DFT results

| Crystal | Space group | Method | Result | experiment |
|---|---|---|---|---|
| MoFeMn$_2$O$_6$ | No. 1 | r2SCAN+U | lowest energy among non-FM spin configurations, referenced to FM -101.4 meV per magnetic atom | - |
| BaMgI4 | P4/nbm | r2SCAN+rVV10 | magnetization M 0.00 μB/atom | - |
| MoGdC$_2$ | No. 62 | r2SCAN | density ρ 8.67 g/cm3; E$_{compound}$ − E$_{competing}$ phases 26 meV atom⁻¹; cohesion energy 6.52 eV per atom; Fermi-level density of states 0.32 per eV per atom | - |
| AlNaSe$_2$ | No. 122 | r2SCAN | density ρ 3.30 g/cm3; cohesion energy 3.66 eV per atom | - |
| Sn$_3$Ge$_2$Br$_8$ | No. 164 | r2SCAN+rVV10 | volume per atom 32.6 A^3/atom | - |
| Co$_2$MnAs | No. 63 | r2SCAN | magnetization M 0.00 μB/atom | - |
| Os$_3$Ni$_2$Hf$_3$B$_2$ | No. 26 | r2SCAN | volume per atom 13.5 A^3/atom | - |
| MgK$_2$SiS$_4$ | No. 5 | HSEsol | calculated direct band gap 4.24 eV; density ρ 2.02 g/cm3; E$_{compound}$ − E$_{competing}$ phases 42 meV atom⁻¹ | - |
| FeMgO$_3$ | No. 146 | r2SCAN | formation energy per atom -2.03 eV per atom | - |
| Ti$_2$CO | No. 166 | r2SCAN | formation energy per atom -1.96 eV per atom | - |
| siderite (FeCO$_3$) | - | r2SCAN | density ρ 3.98 g/cm3; E$_{compound}$ − E$_{competing}$ phases 23 meV atom⁻¹; cohesion energy 5.60 eV per atom | density 3.89 g/cm³ (siderite) |
| CdI2-type CoI$_2$ | - | r2SCAN+rVV10 | calculated direct band gap 1.10 eV | - |